When the reaction MoO2Br* + H2 → MoHO2* + HBr on amorphous HfO$_2$ with 6.7 OH per nm² plus the O-MoO$_2$Br* groups left by O-H* + MoO$_2$Br$_2$ → O-MoO$_2$Br* + HBr (1.19 nm² surface unit cell, gas-phase pressure of 10 Pa) is calculated with transition-state theory on rev-vdW-DF2//r2SCAN+rVV10 (remark: not checked against measurements; one patch of a glass that a learned potential made), the log10 of the site-normalized net reaction rate in s⁻¹ at 150 °C, with competing channels neglected is -10.8, the log10 of the site-normalized net reaction rate in s⁻¹ at 250 °C, with competing channels neglected is -8.1, the log10 of the site-normalized net reaction rate in s⁻¹ at 350 °C, with competing channels neglected is -6.4 and the log10 of the site-normalized net reaction rate in s⁻¹ at 450 °C, with competing channels neglected is -5.2. We ran transition-state theory on rev-vdW-DF2//r2SCAN+rVV10 on the reaction Ru(PhEt)(Et-chd) → Ru(PhEt)* + Et-chd* (Ru(PhEt)(Et-chd) = (1-ethyl-1,4-cyclohexadiene)(ethylbenzene)ruthenium) at a full inhibitor layer of acetic acid (bound by AcOH → C2H3O2* + ½ H2; 6.7 per nm²) on clean copper (111) surface (1.48 nm² surface unit cell, gas-phase pressure of 10 Pa) (remark: not checked against measurements; a surface atom is drawn up, over an unknown barrier; from a constrained structure, not a true saddle; the final products' energy is unknown; with estimated vibrations) and found that its log10 of the site-normalized net reaction rate in s⁻¹ at 150 °C, with competing channels neglected is -26.5, its log10 of the site-normalized net reaction rate in s⁻¹ at 250 °C, with competing channels neglected is -21.3 and its log10 of the site-normalized net reaction rate in s⁻¹ at 350 °C, with competing channels neglected is -17.8. When the reaction O-H* + Co(iPr-amd)2 → O-Co(iPr-amd)* + HiPr-amd (Co(iPr-amd)2 = bis(N,N'-diisopropylacetamidinato)cobalt) on methylated amorphous SiO$_2$ as a model for SiOCH, with 2.8 Si–CH$_3$ nm⁻² and 1.4 OH nm⁻² (1.45 nm² surface unit cell, gas-phase pressure of 10 Pa) is calculated with transition-state theory on optB88-vdW//r2SCAN+rVV10 (remark: r2SCAN+rVV10 missed its lab check on sticking probabilities; one patch of a glass that a learned potential made; the slab may have a lower form), the log10 of the site-normalized net reaction rate in s⁻¹ at 150 °C, with competing channels neglected is 4.1, the log10 of the site-normalized net reaction rate in s⁻¹ at 250 °C, with competing channels neglected is 4.1, the log10 of the site-normalized net reaction rate in s⁻¹ at 350 °C, with competing channels neglected is 4.0 and the log10 of the site-normalized net reaction rate in s⁻¹ at 450 °C, with competing channels neglected is 3.7. When the reaction [C6H5N]H* + Hf(OiPr)4 → [C6H5N]Hf(OiPr)3* + iPrOH (Hf(OiPr)4 = tetraisopropoxohafnium) at a full inhibitor layer of aniline (bound by aniline → C6H6N* + ½ H2; 2.7 per nm²) on clean tungsten (110) surface (1.48 nm² surface unit cell, gas-phase pressure of 10 Pa) is calculated with transition-state theory on optB88-vdW//r2SCAN+rVV10 (remark: not checked against measurements; an unconfirmed saddle; the separated products may be too high; with estimated vibrations), the log10 of the site-normalized net reaction rate in s⁻¹ at 150 °C, with competing channels neglected is -1.7, the log10 of the site-normalized net reaction rate in s⁻¹ at 250 °C, with competing channels neglected is -0.2 and the log10 of the site-normalized net reaction rate in s⁻¹ at 350 °C, with competing channels neglected is -0.8. We ran transition-state theory on r2SCAN+rVV10 on the reaction Ru(chd)(CO)3 → Ru(chd)(CO)2* + CO* (Ru(chd)(CO)3 = tricarbonyl(1,3-cyclohexadiene)ruthenium) at a full inhibitor layer of 3-hexyne (bound by hexyne → C6H9* + ½ H2; 2.8 per nm²), less one molecule per cell, on clean TiN(100) (1.78 nm² surface unit cell, gas-phase pressure of 10 Pa) (remark: not checked against measurements; from a constrained structure, not a true saddle; the product can fall back, so it assumes a further step that takes 1 s; with estimated vibrations) and found that its log10 of the site-normalized net reaction rate in s⁻¹ at 150 °C, with competing channels neglected is -12.8, its log10 of the site-normalized net reaction rate in s⁻¹ at 250 °C, with competing channels neglected is -13.3 and its log10 of the site-normalized net reaction rate in s⁻¹ at 350 °C, with competing channels neglected is -13.6. We ran transition-state theory on optB88-vdW//r2SCAN+rVV10 on the reaction [C3H4F3S]* + Ru(tmm)(CO)3 → [C3H4F3S]Ru(tmm)(CO)2* + CO (Ru(tmm)(CO)3 = tricarbonyl(trimethylenemethane)ruthenium) at a full inhibitor layer of CF3C2H4SH (bound by CF3C2H4SH → C3H4SF3* + ½ H2; 5.7 per nm²) on clean ruthenium (0001) surface (1.57 nm² surface unit cell, gas-phase pressure of 10 Pa) (remark: not checked against measurements; from a constrained structure, not a true saddle; its electronic state is in doubt; the final products' energy is unknown; with estimated vibrations) and found that its log10 of the site-normalized net reaction rate in s⁻¹ at 150 °C, with competing channels neglected is -111.9, its log10 of the site-normalized net reaction rate in s⁻¹ at 250 °C, with competing channels neglected is -90.7 and its log10 of the site-normalized net reaction rate in s⁻¹ at 350 °C, with competing channels neglected is -76.3.